HfO2 in non-crystalline form, reaction Hf-O + H2S → Hf-SH + H-O of one molecule with one Hf-O bond, attack at Hf 6-fold coordinated by O, leaving O 3-fold coordinated by Hf at 106° and 147° to the reacting bond, one 2.08 Å bond chosen for low TS and product energies / r2SCAN+rVV10 (remark: a learned potential made the glass; other bonds change too) / zero-point energy correction to the pre-reaction complex energy (relative to the free gas and the empty glass): 0.10 eV